DFT results

At the r²SCAN+rVV10 level, Mg4TiN4 (Cmcm) shows a total magnetic moment per atom of 0.00 μ_B/atom. At the DFT-PBEsol level, PbTe2 (#140) shows a total magnetic moment per atom of 0.00 μ_B/atom. According to DFT-r2SCAN, Rh3B (Cmcm) has a total magnetic moment per atom of 0.32 μ_B/atom. At the r²SCAN+rVV10 level, fcc zinc shows a total magnetic moment per atom of 0.00 μ_B/atom.